Crystal & Symmetry & Case & Functional & Remark & Result \\
\hline
the reaction MoNCl4* + H* → MoNCl3* + HCl* on Mo/N-terminated β-Mo2N(001) & - & - & r2SCAN+rVV10//rev-vdW-DF2 & the same calculation in rev-vdW-DF2 missed its lab check; the saddle is only one stage's, and another may be higher; DFT didn't follow the whole path; the saddle is mainly another motion than the bond's breaking & activation barrier from the separately adsorbed reactants 2.67 eV \\
cubic diamond (C) & - & Mg–H defect pair (Mg$_\text{C}$–H$_\text{i}$), charge +1, Cs but nearly C3v symmetry, local vibrational mode: the only one, mainly a stretch of C-H & r²SCAN & rough, as the stretch pulls hard on its neighbours & harmonic wavenumber 4116 cm-1; harmonic wavenumber (D in place of the defect's H) 2987 cm-1; harmonic wavenumber (¹³C in place of ¹²C at a C 1.01 Å from the defect's H) 4108 cm-1 \\
InGaZnO$_{4}$ (indium gallium zinc oxide) & P2/m & W–vacancy defect pair (W$_\text{In}$–V$_\text{In}$), Ga and Zn ordered in rows, charge +2, spin 1, on the In site with 6 O at a mean 2.19 Å and the In site with 6 O at a mean 2.19 Å, about C2 symmetry, nucleus: In with 6 O at 2.13 to 2.21 Å, 2.19 Å from the atom with the most spin & r2SCAN on HSE06 geometries & - & quadrupole coupling eQVzz/h of ¹¹⁵In 151 MHz; net spin on the atom (in its Voronoi cell) -0.010 electrons \\
OH-terminated amorphous HfO$_{2}$ (6.7 OH nm⁻²) & - & reaction O-H* + HfCpCl3 → O-HfCl3* + CpH (HfCpCl3 = trichloro(cyclopentadienyl)hafnium) at a full inhibitor layer of bis(dimethylamino)dimethylsilane (bound by SiMe2(NMe2)2 + H* → SiC4H12N* + C2H7N; 1.7 per nm²), slab cell with a surface area of 1.19 nm² & r2SCAN+rVV10 & not checked against measurements; one patch of a glass that a learned potential made & transition-state energy (relative to the separated reactants) 0.68 eV; activation barrier (from the adsorbed state) 1.23 eV; shift of the transition-state energy by the inhibitor (inhibited less uninhibited surface, each at its best site) 1.92 eV; reaction energy (from the separated reactants to the adsorbed products) -0.82 eV; reaction energy (from the separated reactants to the separated products) -0.15 eV \\